Sn₂Co (space group No. 140) by r2SCAN+rVV10 => ΔE_f 0.05 eV/atom
Cs2SnP2 (space group Ibam) by HSE06 => ΔE_f -0.43 eV/atom
Ni₅Ba₂Ge₄ (space group No. 12) by r2SCAN+rVV10, for its lowest face => surface energy 0.68 J/m², electron work function 2.12 eV
PtTi₂N (space group No. 63) by r2SCAN, from the Fermi surface => mean intraband plasma frequency 3.65 eV
BiSiSe₃ (space group No. 162) by HSE06+D3 => volume 25.8 Å^3/atom
Ca3Ga4O9 (space group Cmm2) by r2SCAN => mass per unit volume 4.24 g/cm3, energy relative to competing phases -5 meV per atom, E_coh per atom 5.27 eV/atom
CuZnGaSe3 (space group Cm) by HSE06 => magnetic moment per atom 0.00 μB/atom
Bi₃CaBa(110) slab (space group No. 52) by RPBE => RPBE adsorption energy of N 0.87 eV